With r2SCAN+rVV10, we obtain for EuYbSnCl6 (space group No. 174) a ΔEQ(¹¹⁹Sn) of 0.24 mm/s.

Calculations on Gd2SnS5 (space group No. 55) with r2SCAN+rVV10 yield a ΔEQ(¹¹⁹Sn) of 0.25 mm/s.